Computed values

r2SCAN meta-GGA gives an Ag atom occupying a Ti lattice site (Ag_Ti) in rhombohedral Pb₂ZrTiO₆ in No. 160 (remark: this charge state isn't settled) a Bader charge of the Ag atom (defect charge -1) of 1.29 e.